HSEsol gives arsenic at the germanium position (AsGe) (4-fold site) in Au$_{2}$Ge$_{2}$Sr (Cmme, no. 67) (1 in 12) a mean density of states in a window of roughly ±0.4 eV centred on E$_{F}$ of 0.338 states/eV per atom.
GGA-PBEsol predicts that CFeLaN (P4/nmm, no. 129) has a mean density of states in a window of roughly ±0.4 eV centred on E$_{F}$ of 0.420 states/eV per atom.